First-principles data

Compound & Case & Functional & Remark & Result \\
\hline
reaction Ru(C6H6)* + O* → Ru(cyclo[CCHCHCHCHCH])* + OH* on Ru(10-15) & - & rev-vdW-DF2 & this method puts whole depositions too far uphill & reaction energy E_rxn, non-interacting separate adsorbates 0.42 eV \\
*NH2 → *NH + *H over Mo(111) & - & RPBE//rev-vdW-DF2 & not checked against measurements & reaction energy E_rxn, non-interacting separate adsorbates -0.03 eV \\
amorphous HfO2 with 6.7×10¹⁴ OH/cm² & reaction O-H* + HfCl4 → O-HfCl3* + HCl at a full inhibitor layer of trimethoxy(propyl)silane (bound by Si(nPr)(OMe)3 + H* → SiC5H13O2* + CH4O; 2.5 per nm²), 1.19 nm² cell & optB88-vdW//r2SCAN+rVV10 & not checked against measurements; one patch of a glass that a learned potential made & reaction energy including product desorption, relative to the separated reactants 0.11 eV \\
Al(N(CH3)2)2F* → Al(N(CH3)2)F* + N(CH3)2* on the Al/Ir-terminated IrAl(110) surface & - & r2SCAN+rVV10//rev-vdW-DF2 & this method puts whole depositions too far uphill & reaction energy E_rxn, non-interacting separate adsorbates 0.06 eV \\
MoOCl(ads) → MoCl(ads) + O(ads) on Si-terminated tetragonal MoSi2(112) & - & RPBE//rev-vdW-DF2 & this method puts whole depositions too far uphill & reaction energy E_rxn, non-interacting separate adsorbates -0.03 eV \\
splitting of chemisorbed SiCl2OCH3 into adsorbed SiClOCH3 and a chlorine adatom on Si-terminated TaSi2(10-12) & - & rev-vdW-DF2 & not checked against measurements & reaction energy E_rxn, non-interacting separate adsorbates 0.03 eV \\
CH3* + O* → CH2* + OH* on Rh(111) & - & rev-vdW-DF2 & not checked against measurements & reaction energy E_rxn, non-interacting separate adsorbates 0.10 eV \\
*Al(CH3CH(CH2)CH3)3Cl + *Rh(CO)2 → *Al(CH3CH(CH2)CH3)2Cl + *Rh(CH3CH(CH2)CH3)(CO)2 over RhAl(110) (Al/Rh-terminated) & - & RPBE//rev-vdW-DF2 & this method puts whole depositions too far uphill; an adsorbate has partly split & reaction energy E_rxn, non-interacting separate adsorbates -0.34 eV \\
Mo(NH2)(OH)* rearrangement to Mo(H2O)(NH)* over Mo/N-terminated β-Mo2N(001) & - & rev-vdW-DF2 & this method puts whole depositions too far uphill; the program warned about an electronic state & reaction energy E_rxn, non-interacting separate adsorbates 1.52 eV \\
β-Si3N4(0001) with 6.0 OH/nm² and 6.0 NH/nm² & reaction O-H* + MoCp2H2 → O-MoH(C5H5)2* + H2 (MoCp2H2 = bis(cyclopentadienyl)dihydridomolybdenum), 1.50 nm² cell & r2SCAN+rVV10 & not checked against measurements; the slab has a lower form & reaction energy with the products still adsorbed, referenced to the separated reactants -0.55 eV; reaction energy including product desorption, relative to the separated reactants -0.48 eV; reaction energy for desorption of the gaseous product 0.07 eV \\
bare TiSi2 (C54) (001) & reaction MoCl5 → MoCl4* + Cl* at a full inhibitor layer of butanal (bound by butanal → C4H7O* + H*; 3.8 per nm²), less one molecule per cell,, 1.57 nm² cell & rev-vdW-DF2//r2SCAN+rVV10 & not checked against measurements; other bonds change too; the inhibitors move aside, over an unknown barrier; the slab has a lower form & reaction energy with the products still adsorbed, referenced to the separated reactants -3.72 eV \\
*CHCHCHCHCHCHCCH → *CHCHCHCHCHCHCC + *H over Cu(111) & - & optB88-vdW//rev-vdW-DF2 & not checked against measurements & reaction energy E_rxn, non-interacting separate adsorbates 0.27 eV \\
(111) surface of silicon with every outermost atom terminated by a single hydrogen atom & etch step (*Si)SiH2Cl → *SiCl + SiH2(g) (SiH2 leaving), 1.15 nm² cell & HSE06-D3(BJ)//r2SCAN+rVV10 & r2SCAN+rVV10 missed its lab check on desorption & rxn energy (to sep. products) 3.01 eV \\
*PF2 → *PF + *F over Ir(111) & - & r2SCAN+rVV10//rev-vdW-DF2 & not checked against measurements & reaction energy E_rxn, non-interacting separate adsorbates 0.55 eV \\
disordered RuO2 layer on Ru(0001), with 3.8 OH per nm² (a model of ruthenium's native oxide) & reaction OH* + H2 → H* + H2O, 1.57 nm² cell & optB88-vdW//r2SCAN+rVV10 & not checked against measurements; its electronic state is in doubt; one patch of a glass that a learned potential made & reaction energy with the products still adsorbed, referenced to the separated reactants -0.66 eV; reaction energy including product desorption, relative to the separated reactants 0.50 eV; reaction energy for desorption of the gaseous product 1.16 eV \\
methylated amorphous SiO2 (a model of SiOCH), with 2.8 Si-CH3 and 1.4 OH per nm² & reaction OH* + nPrCOOH → C4H7O2* + H2O (nPrCOOH = butanoic acid), 1.45 nm² cell & rev-vdW-DF2//r2SCAN+rVV10 & not checked against measurements; one patch of a glass that a learned potential made; the slab may have a lower form & reaction energy with the products still adsorbed, referenced to the separated reactants -0.37 eV; reaction energy including product desorption, relative to the separated reactants 0.00 eV; reaction energy for desorption of the gaseous product 0.37 eV \\
the reaction SiCl3F* → SiCl3* + F* on Si-terminated Mo5Si3(110) & - & RPBE//rev-vdW-DF2 & not checked against measurements & reaction energy E_rxn, non-interacting separate adsorbates -0.18 eV \\
the reaction HF* → F* + H* on Co(0001) & - & RPBE//rev-vdW-DF2 & not checked against measurements & reaction energy E_rxn, non-interacting separate adsorbates -0.53 eV \\
dissociation of adsorbed CH2CHCH2 into adsorbed CH2CCH2 and an adsorbed H atom on Si-terminated MnP-type RhSi(011) (axes b < a < c) & - & rev-vdW-DF2 & not checked against measurements & reaction energy E_rxn, non-interacting separate adsorbates 0.42 eV \\
Al(N(CH3)2)2Cl* → Al(N(CH3)2)Cl* + N(CH3)2* on the Al/Ni-terminated NiAl(110) surface & - & RPBE//rev-vdW-DF2 & this method puts whole depositions too far uphill & reaction energy E_rxn, non-interacting separate adsorbates 0.51 eV \\
fluorinated α-Al2O3(0001) with 15.3 F/nm² & ligand transfer F* + AlCl(CH3)2 → CH3* + AlFCl(CH3), which hands CH3 to a top Al atom (originally bonded to 3 O and 3 F), 1.37 nm² cell & r2SCAN+rVV10 & not checked against measurements; a surface atom is also pulled from its site & final-state energy before desorption, relative to the separated reactants 0.56 eV \\
HfHNCl(ads) → HfHN(ads) + Cl(ads) on HfN(100) with mixed Hf/N termination & - & optB88-vdW//rev-vdW-DF2 & this method puts whole depositions too far uphill; the program warned about an electronic state & reaction energy E_rxn, non-interacting separate adsorbates 0.54 eV \\
NH2* + O* → NH* + OH* on W(110) & - & rev-vdW-DF2 & not checked against measurements & reaction energy E_rxn, non-interacting separate adsorbates 0.31 eV \\
CoH(PF3)2(ads) → Co(PF3)2(ads) + H(ads) on CoAl(110) with mixed Al/Co termination & - & optB88-vdW//rev-vdW-DF2 & this method puts whole depositions too far uphill & reaction energy E_rxn, non-interacting separate adsorbates -0.25 eV \\